1. ZnBe₄Te₅ [R-3m]: PBEsol calculated band gap 0.00 eV
2. CoIrHfSc [F-43m], (110)-plane biaxial strain: +2%: PBEsol volume 16.2 Å³/atom
3. yttrium tribromide [P6₃/m], lattice parameters set to CeBr₃ values: HSE06 calculated band gap 4.40 eV
4. Ti3Co2Au3 [P-62m]: HSE06 (remark: doubtful: it includes the strain energy of another functional's geometry) formation energy -0.29 eV/atom
5. PtAg3 [I4/mmm]: HSE12+SOC density of states within about 0.2 eV of the Fermi level 0.226 states/eV per atom, mean Fermi velocity 11.52 10⁵ m/s
6. VAg₂BeSe₄ [I-4]: PBEsol calculated band gap 0.00 eV
7. CaLa3Pt2Si2 [P1]: PET-MAD-S 1.6 (machine-learned potential) bulk modulus 65 GPa
8. Ti6C5N [C2/m]: r²SCAN formation energy -1.23 eV/atom
9. TiSSe, two-dimensional crystal, uniaxial strain of +4% in the sheet plane, transverse to the shortest primitive vector: HSE06 (remark: doubtful: the step to a band edge, which was taken from another method's bands, may not hold here) calculated band gap 0.00 eV
10. Hg₄Y₂Ba [Immm]: HSE06 volume 28.3 Å³/atom
11. Pd₁₈Mo₂MgLi₃ [I4mm]: SevenNet-0 (machine-learned potential) shear modulus (Hill average) 36.01 GPa, Young's modulus (Hill average) 99.08 GPa, elastic constant C11 195.7 GPa, elastic constant C12 90.78 GPa, elastic constant C13 117.7 GPa, elastic constant C33 153.3 GPa
12. BiCa₄Te₂Br [P2]: vdW-DF-cx (remark: doubtful: it includes the strain energy of another functional's geometry) energy relative to the I4/mmm order 8.301 meV/atom
13. silicon tetrahydride [C2/c]: LDA median energy of the optical transitions 8.087 eV, hole mass (harmonic mean over directions) 1.494 m_e
14. AgAcSeO₆ [P312]: rMS-RPBEl calculated band gap 0.00 eV
15. WMoTe4 [Amm2]: LDA formation energy -0.11 eV/atom
16. Nb2Ni [Cmmm], Cmmm order: PBEsol volume 15.2 Å³/atom
17. Al₄CuRu₃ [Pmmm]: PET-OMat-S (machine-learned potential) formation energy -0.62 eV/atom
18. AlGa₃N₂Sb₂ [Pm]: LDA (remark: doubtful: it includes the strain energy of another functional's geometry) formation energy -0.21 eV/atom
19. Hg₂MgTe₃ [Cc]: B3LYP calculated smallest direct gap 1.129 eV
20. Sn₂CuNi₈Pt [P3m1]: r²SCAN density of states within about 0.4 eV of the Fermi level 1.075 states/eV per atom
21. SiN₂O₇ [P6₃/m]: mTASK density of states within about 0.4 eV of the Fermi level 0.506 states/eV per atom
22. HfRu2TiN2 [Pm], on the lattice of HfZr2TiN2: SCAN density of states within about 0.2 eV of the Fermi level 0.232 states/eV per atom
23. Mn₂CaO₅ [Pmmn]: AM05 magnetic moment 0.00 μB/atom
24. Nb₃C₂ [P4/mbm]: r²SCAN volume 12.1 Å³/atom